{"formula": "wurtzite AlN", "sg": "P63mc", "case": "Ga on Al's site next to a vacancy of Al, charge -2, spin 1/2, about Cs symmetry, nucleus: N with 2 Al at 1.86 Å and 1 Ga at 1.92 Å, with the most spin", "xc": "PBEsol on HSE06 geometries", "isotropic part of the nitrogen-14 hyperfine tensor [MHz]": 22.1, "¹⁴N anisotropic hyperfine constant b (A∥ = a + 2b) [MHz]": 28.5, "e²Qq/h (¹⁴N) [MHz]": 3.40, "Voronoi atomic spin population ρ [electrons]": 0.624}
{"formula": "h-BN", "case": "C_B–Hᵢ pair, at the measured lattice, charge +1, spin 1/2, about C3v symmetry, nucleus: N with 1 C at 1.43 Å and 2 B at 1.47 Å, 2.03 Å from the atom with the most spin, mean of 3 alike", "xc": "PBEsol on HSE06 geometries", "remark": "this charge is never the stable one", "isotropic part of the nitrogen-14 hyperfine tensor [MHz]": 7.27, "¹⁴N anisotropic hyperfine constant b (A∥ = a + 2b) [MHz]": 7.33, "e²Qq/h (¹⁴N) [MHz]": 2.45, "Voronoi atomic spin population ρ [electrons]": 0.136}